{"compound": "Zr substituting for Cu at the (211) twin boundary in θ-CuAl₂", "system": "energetically preferred site, 0.74 nm² of boundary area per solute atom", "method": "DFT (r2SCAN)", "remark": "a lower, rearranged form isn't counted", "r_min(Zr–Al) measured from the solute [Å]": 2.73, "r_min(Zr–Cu) measured from the solute [Å]": 3.15, "Voronoi cell volume of the Zr solute [Å^3]": 18.1}